Computed values

Formula & Symmetry & Case & Method & Lattice constant a [Å] & Lattice constant b [Å] & Lattice constant c [Å] & Density [g/cm³] & Mean distance to the nearest neighbour [Å] & Shortest distance from Ta to another atom [Å] & measured \\
\hline
Ta$_2$O$_5$ & Cmmm, No. 65 & started as Cmmm & DFT-LDA & 3.822 & 12.95 & 3.848 & 7.706 & 1.927 & 1.895 & Ta2O5 (phase not stated): density 8.02 g/cm³ \\